crystal	system	functional	sum of Hf atomic spin populations [electrons]	sum of Mg atomic spin populations [electrons]	sum of O atomic spin populations [electrons]
m-hafnia	V_O–Mg_Hf, net charge -1, electron spin 1/2, host O site with 3 bonds to Hf averaging 2.08 Å, symmetry close to C1	r2SCAN on HSE06 geometries	0.61	0.06	0.32